formula; symmetry; case; method; result
Fe5RuPd4; Cmmm; ε_biax = -3% in the (100) plane, all other strains zero; r²SCAN; "density of states N(E) averaged over approximately E_F ± 0.2 eV 0.771 states/eV per atom; spin polarization around the Fermi energy -17.28 %; highest spin magnetic moment among all atomic sites 3.080 μ_B"
TiCr2S6; C2/m; uniaxial strain ∥ [010]: +1.5%, transverse dimensions constant; LDA; "density of states N(E) averaged over approximately E_F ± 0.2 eV 0.470 states/eV per atom; spin polarization around the Fermi energy 64.11 %; highest spin magnetic moment among all atomic sites 2.643 μ_B"
Sn2H2Cl4; P2_1/c; at p = 0.5 GPa; TM; directional harmonic mean hole mass ⟨1/m_h*⟩⁻¹ 2.006 mₑ
CsKIn2F6; R3; (10-10) biaxial strain, ε = +1.6%; HSE06; calculated E_g^dir 4.391 eV